Within r2SCAN, Sr2AgAuBi2 (P-4m2, No. 115) is found to have a transverse speed of sound in a polycrystal of 1.497 km/s and an elastic Debye temperature of 159.9 K.